First-principles data

Compound, Case, Functional, Remark, Result
Ru(acac)3 on the Si-covered Ru(0001) surface (Si coverage 15.7 nm⁻²), "1.59 nm² cell, acac: acetylacetonate", rev-vdW-DF2, the search may have missed a lower arrangement of the layer, longest C-C bond length in the adsorbate 1.50 Å; d_max(Ru-O) within the adsorbate 2.01 Å; d_max(C-O) within the adsorbate 1.29 Å
MoO(CH2CHCH2) adsorbed on Mo(111), -, rev-vdW-DF2, -, longest C-C bond length in the adsorbate 1.46 Å; molybdenum–oxygen bond length in the adsorbate 2.01 Å
Co(CH₂CHCH₂)(CO)₃ on Co/Si-terminated CoSi(100) with 3.8 preadsorbed CO per nm², in-plane cell area 1.56 nm², rev-vdW-DF2, -, longest C-C bond length in the adsorbate 1.45 Å; d_max(C-O) within the adsorbate 1.27 Å
Sc(CH3C(O)CHC(CH2)O)(acac)2 adsorbed on Al/Sc-terminated Al3Sc(111), acac: acetylacetonate, rev-vdW-DF2, -, longest C-C bond length in the adsorbate 1.53 Å; d_max(Sc-O) within the adsorbate 2.19 Å; d_max(C-O) within the adsorbate 1.45 Å
Ni(CH₂CHCH) on Al/Ni-terminated NiAl(110) with 6.4 preadsorbed Al(CH₃) per nm², in-plane cell area 0.94 nm², rev-vdW-DF2, "the layer rearranges into a higher form than its reference, and a lower one may exist; an adsorbed state may be short-lived", longest C-C bond length in the adsorbate 1.45 Å
cyclo[CH(SiI2)CHCHCHCH] adsorbed on Si-terminated MnP-type RhSi(011) (axes b < a < c), -, rev-vdW-DF2, -, longest C-C bond length in the adsorbate 1.56 Å
TaCp(CO)3 adsorbed on Si-terminated TaSi2(10-12), -, rev-vdW-DF2, the surface itself rearranges, longest C-C bond length in the adsorbate 1.43 Å; d_max(C-O) within the adsorbate 1.28 Å
Ir(CH2CHCH) adsorbed on Si-terminated IrSi(011) (axes b < a < c), -, rev-vdW-DF2, -, longest C-C bond length in the adsorbate 1.46 Å
CH₃CH₂CH₂CH₃ adsorbate on a Mo/Si-terminated (110) slab of tetragonal MoSi₂, -, rev-vdW-DF2, -, longest C-C bond length in the adsorbate 1.53 Å
Ti(N(CH3)2)Cp adsorbed on Al-terminated Al3Ti(110), -, rev-vdW-DF2, -, longest C-C bond length in the adsorbate 1.43 Å
Al(N(CH3)2)2Cp adsorbed on Al-terminated RuAl(100), -, rev-vdW-DF2, -, longest C-C bond length in the adsorbate 1.59 Å; aluminum–carbon bond length in the adsorbate 2.35 Å
adsorbed acetylacetonato complex Ir(C₂H₄)₂(acac) on Ir(211), acac: acetylacetonate, rev-vdW-DF2, -, longest C-C bond length in the adsorbate 1.51 Å; d_max(Ir-O) within the adsorbate 2.29 Å; d_max(C-O) within the adsorbate 1.38 Å